{"formula": "Si dangling bond (backed by two O and one Si) with added CH3 near the interface of SiO2 on Si0.75Ge0.25(110) strained to Si", "case": "depth in a-SiO2 = 1.4 Å, relative to interface 1", "xc": "HSE06", "remark": "one site in one model; shallow levels aren't counted; a lower structure may be missing", "stable charge state across the Si0.75Ge0.25 band gap [e]": 0.00}